First-principles data

With HSE06, we obtain for H in an interstitial position paired with a Si atom occupying an As lattice site (Hᵢ–Si(As)) in cubic BAs in #216 (global-minimum configuration found for each charge state) (remark: the pair may not be bound; not checked against measurements) a change in charged-state formation energy at E_F = VBM, q = -2, hydrostatic ΔV/V = +1.5% of -66 meV.